DFT results

compound	system	theory	remark	result
non-crystalline Ga-Zn oxide of metal composition Ga:Zn = 2:1	Zn atom (bonded to 4 O; 3.28 Å from the defect) at an O vacancy holding two H (charge +2; as one H on metal and a hydroxyl; the missing O was bonded to 2 Ga and 2 Zn; nearest metals Ga at 1.9 Å, Zn at 1.9 Å, Ga at 2.4 Å, Zn at 2.5 Å and Zn at 3.3 Å)	r2SCAN meta-GGA	such values missed their lab check; a learned potential made the glass; the sign means little, as η is near 1	zinc-67 quadrupolar coupling C_Q 16.6 MHz; quadrupolar asymmetry 0.98
amorphous phase of In-Ga-Zn-O with 2:3:1 cation stoichiometry	Zn atom (bonded to 4 O; 3.49 Å from the defect) at an O vacancy (charge 0; the missing O was bonded to 1 In and 2 Ga; nearest metals In at 1.3 Å, Ga at 1.8 Å, Ga at 2.4 Å, In at 3.3 Å and Zn at 3.5 Å)	LAK on r2SCAN geometries	such values missed their lab check; a learned potential made the glass	zinc-67 quadrupolar coupling C_Q 16.2 MHz
amorphous In-Zn oxide (In:Zn = 1:5)	Zn atom (bonded to 3 O and 1 H; to 4 O without the defect; 1.72 Å from the defect) at an O vacancy holding two H (charge +2; as one H on metal and a hydroxyl; the missing O was bonded to 4 Zn; nearest metals Zn at 1.7 Å, Zn at 2.0 Å, Zn at 2.2 Å, Zn at 2.6 Å and In at 3.1 Å)	HSE06 on r2SCAN geometries	such values missed their lab check; a learned potential made the glass; includes a lasting rearrangement of the glass	zinc-67 quadrupolar coupling C_Q 18.4 MHz
non-crystalline In-Zn oxide of metal composition In:Zn = 1:3	Zn atom (bonded to 4 O; 3.98 Å from the defect) at an O vacancy holding one H (charge +1; as H on metal; the missing O was bonded to 4 Zn; nearest metals Zn at 1.9 Å, Zn at 2.0 Å, Zn at 2.1 Å, Zn at 2.7 Å and Zn at 3.4 Å)	HSE06 on r2SCAN geometries	such values missed their lab check; a learned potential made the glass	zinc-67 quadrupolar coupling C_Q 25.9 MHz
non-crystalline Ga-Zn oxide of metal composition Ga:Zn = 1:2	Zn atom (bonded to 5 O; 3.15 Å from the defect) at interstitial H (charge +1; as a hydroxyl; nearest metals Zn at 2.5 Å, Ga at 2.5 Å, Zn at 2.6 Å, Zn at 2.9 Å and Zn at 3.1 Å)	HSE06 on r2SCAN geometries	such values missed their lab check; a learned potential made the glass	zinc-67 quadrupolar coupling C_Q 16.8 MHz
low-density amorphous structure of InGaZnO4 at 5.24 grams per cubic centimetre	Zn atom (neighbours O at 1.99, 2.00 and 2.03 Å; H at 1.73 Å; nearest metal Zn at 2.73 Å; 1.73 Å from the defect) at an O vacancy with one H 2.3 Å away (charge +1; as H on metal; the missing O was bonded to 1 In, 1 Ga and 1 Zn; the metals nearest to the vacant site are In at 2.1 Å, Zn at 2.4 Å, Ga at 3.3 Å, In at 3.5 Å and Zn at 3.7 Å)	r2SCAN meta-GGA	such values missed their lab check; a learned potential made the glass; includes a lasting rearrangement of the glass	zinc-67 quadrupolar coupling C_Q 14.1 MHz; quadrupolar asymmetry 0.86
amorphous phase of In-Ga-Zn-O with 1:3:6 cation stoichiometry	Zn atom (bonded to 4 O; 3.45 Å from the defect) at an O vacancy holding one H (charge -1; as H on metal; the missing O was bonded to 2 Ga and 1 Zn; nearest metals Ga at 1.7 Å, Zn at 1.9 Å, Ga at 2.5 Å, Zn at 3.2 Å and Ga at 3.3 Å)	HSE06 on r2SCAN geometries	such values missed their lab check; a learned potential made the glass; it may ionize in a larger cell; metals trap two of the electrons, and in HSE06 such forms are almost never as stable as charge +1	zinc-67 quadrupolar coupling C_Q 13.4 MHz
amorphous phase of In-Ga-Zn-O with 2:1:3 cation stoichiometry	Zn atom (bonded to 5 O; 2.74 Å from the defect) at interstitial H (charge -1; as a hydroxyl; nearest metals Zn at 2.2 Å, In at 2.4 Å, In at 2.6 Å, Zn at 2.7 Å and Zn at 2.8 Å)	r2SCAN meta-GGA	such values missed their lab check; a learned potential made the glass; it may ionize in a larger cell; metals trap two of the electrons, and in HSE06 such forms are almost never as stable as charge +1	zinc-67 quadrupolar coupling C_Q 12.6 MHz; quadrupolar asymmetry 0.70
non-crystalline In-Zn oxide of metal composition In:Zn = 2:1	Zn atom (bonded to 5 O; 3.85 Å from the defect) at an O vacancy holding two H (charge +2; as one H on metal and a hydroxyl; the missing O was bonded to 4 In; nearest metals In at 1.9 Å, In at 2.0 Å, In at 2.4 Å, In at 2.6 Å and In at 3.3 Å)	LAK on r2SCAN geometries	such values missed their lab check; a learned potential made the glass; includes a lasting rearrangement of the glass	zinc-67 quadrupolar coupling C_Q -15.7 MHz
amorphous Ga-Zn oxide (Ga:Zn = 1:1)	Zn atom (bonded to 5 O at 1.97 to 2.22 Å), defect-free, quenched sample 4	r2SCAN meta-GGA	such values missed their lab check; a learned potential made the glass	zinc-67 quadrupolar coupling C_Q -14.0 MHz; quadrupolar asymmetry 0.75
amorphous phase of In-Ga-Zn-O with 1:1:2 cation stoichiometry	Zn atom (bonded to 3 O and 1 H; to 4 O without the defect; 1.96 Å from the defect) at an O vacancy holding two H (charge +2; as one H on metal and a hydroxyl; the missing O was bonded to 1 Ga and 2 Zn; nearest metals Ga at 1.9 Å, Zn at 2.0 Å, Zn at 2.5 Å, Ga at 3.3 Å and Zn at 3.4 Å)	LAK on r2SCAN geometries	such values missed their lab check; a learned potential made the glass	zinc-67 quadrupolar coupling C_Q 35.3 MHz
amorphous In-Ga-Zn oxide (In:Ga:Zn = 2:1:2)	Zn atom (bonded to 4 O; 3.88 Å from the defect) at an O vacancy holding one H (charge -1; as H on metal; the missing O was bonded to 3 In and 1 Ga; nearest metals Ga at 1.8 Å, In at 2.2 Å, In at 2.4 Å, In at 2.5 Å and Ga at 3.4 Å)	r2SCAN meta-GGA	such values missed their lab check; a learned potential made the glass; it may ionize in a larger cell; metals trap two of the electrons, and in HSE06 such forms are almost never as stable as charge +1	zinc-67 quadrupolar coupling C_Q 23.7 MHz; quadrupolar asymmetry 0.19
amorphous phase of In-Ga-Zn-O with 1:4:1 cation stoichiometry	Zn atom (bonded to 4 O; 3.10 Å from the defect) at interstitial H (charge +1; as a hydroxyl; nearest metals Zn at 2.4 Å, Ga at 2.5 Å, Ga at 2.5 Å, In at 2.7 Å and In at 2.8 Å)	LAK on r2SCAN geometries	such values missed their lab check; a learned potential made the glass	zinc-67 quadrupolar coupling C_Q 22.7 MHz
amorphous Ga-Zn oxide (Ga:Zn = 1:5)	Zn atom (bonded to 4 O at 1.94 to 2.00 Å) (the 3rd highest in coupling of 3 such), defect-free, quenched sample 7	HSE06 on r2SCAN geometries	such values missed their lab check; a learned potential made the glass	zinc-67 quadrupolar coupling C_Q -11.7 MHz
non-crystalline In-Zn oxide of metal composition In:Zn = 1:2	Zn atom (bonded to 5 O at 1.95 to 2.46 Å), quenched structure 7, no defects	r2SCAN meta-GGA	such values missed their lab check; a learned potential made the glass	zinc-67 quadrupolar coupling C_Q 15.9 MHz; quadrupolar asymmetry 0.58
non-crystalline In-Zn oxide of metal composition In:Zn = 5:1	Zn atom (bonded to 5 O at 2.00 to 2.20 Å), quenched structure 4, no defects	r2SCAN meta-GGA	such values missed their lab check; a learned potential made the glass	zinc-67 quadrupolar coupling C_Q -18.1 MHz; quadrupolar asymmetry 0.82
non-crystalline In-Zn oxide of metal composition In:Zn = 1:1	Zn atom (bonded to 4 O at 1.92 to 2.02 Å) (the higher in coupling of 2 such), quenched structure 7, no defects	HSE06 on r2SCAN geometries	such values missed their lab check; a learned potential made the glass	zinc-67 quadrupolar coupling C_Q 25.2 MHz
amorphous phase of In-Ga-Zn-O with 1:1:4 cation stoichiometry	Zn atom (bonded to 4 O; 3.72 Å from the defect) at interstitial H (charge -1; as H on metal; nearest metals Zn at 1.7 Å, In at 2.0 Å, Zn at 2.8 Å, In at 3.3 Å and Zn at 3.4 Å)	HSE06 on r2SCAN geometries	such values missed their lab check; a learned potential made the glass; usually not the lowest form at this charge	zinc-67 quadrupolar coupling C_Q 47.8 MHz
amorphous phase of In-Ga-Zn-O with 5:1:6 cation stoichiometry	Zn atom (bonded to 4 O; 3.09 Å from the defect) at an O vacancy (charge +2; the missing O was bonded to 2 In and 2 Zn; nearest metals Zn at 2.1 Å, In at 2.2 Å, In at 2.6 Å, Zn at 2.8 Å and Zn at 3.1 Å)	HSE06 on r2SCAN geometries	such values missed their lab check; a learned potential made the glass	zinc-67 quadrupolar coupling C_Q 12.9 MHz
amorphous phase of In-Ga-Zn-O with 3:2:1 cation stoichiometry	Zn atom (bonded to 4 O at 1.92 to 2.07 Å), quenched structure 5, no defects	r2SCAN meta-GGA	such values missed their lab check; a learned potential made the glass	zinc-67 quadrupolar coupling C_Q 22.8 MHz; quadrupolar asymmetry 0.21
amorphous phase of In-Ga-Zn-O with 1:2:1 cation stoichiometry	Zn atom (bonded to 3 O; to 4 O without the defect; 3.24 Å from the defect) at an O vacancy (charge +2; the missing O was bonded to 2 Ga and 1 Zn; nearest metals Ga at 1.9 Å, Zn at 2.3 Å, Ga at 2.6 Å, Zn at 3.2 Å and Zn at 3.2 Å)	LAK on r2SCAN geometries	such values missed their lab check; a learned potential made the glass	zinc-67 quadrupolar coupling C_Q 53.7 MHz
amorphous phase of In-Ga-Zn-O with 3:1:1 cation stoichiometry	Zn atom (bonded to 4 O at 1.87 to 2.05 Å), quenched structure 7, no defects	HSE06 on r2SCAN geometries	such values missed their lab check; a learned potential made the glass	zinc-67 quadrupolar coupling C_Q -28.1 MHz
amorphous In-Ga-Zn oxide (In:Ga:Zn = 1:3:2)	Zn atom (bonded to 4 O; 2.59 Å from the defect) at an O vacancy (charge 0; the missing O was bonded to 3 Ga; nearest metals Ga at 1.6 Å, Ga at 2.5 Å, Zn at 2.6 Å, Ga at 2.6 Å and Ga at 3.3 Å)	r2SCAN meta-GGA	such values missed their lab check; a learned potential made the glass	zinc-67 quadrupolar coupling C_Q 22.8 MHz; quadrupolar asymmetry 0.89